Simulation summary

compound	space group	system	method	remark	result
ordered CdS₀.₂₅Se₀.₅Te₀.₂₅	P4̄m2, No. 115	under 2 GPa pressure	Stillinger-Weber (force field)	-	volume 27.4 Å³/atom
CdScSe2	R-3m	-	DFT-PBEsol	-	formation energy -1.05 eV/atom
Co₂AlGe₂	P3̄m1, No. 164	+2% (0001) biaxial strain, out-of-plane dimension fixed	HSEsol+SOC	-	calculated band gap 0.00 eV
Zn₂PbO₄	Cmmm, No. 65	-	SevenNet-0 (machine-learned potential)	-	lowest optical phonon at the zone centre (negative if imaginary) 65.14 cm⁻¹
Ta2MoNi	P4/mmm	-	vdW-DF3-opt1	-	density of states within about 0.2 eV of the Fermi level 0.913 states/eV per atom; mean Fermi velocity 3.357 10⁵ m/s
Sr₂MnSnO₆	I4/m, No. 87	+2.4% (001) biaxial strain, out-of-plane dimension fixed	hybrid DFT (HSE06)	without LO-TO splitting	highest zone-center phonon frequency 751 cm-1
Hf₃PbC	Cmcm, No. 63	-	HSE12s	-	density of states within about 0.2 eV of the Fermi level 0.361 states/eV per atom
CuLi	Pm3̄m, No. 221	using the PdLi cell parameters	DFT (LDA)	without LO-TO splitting	highest zone-center phonon frequency 385 cm-1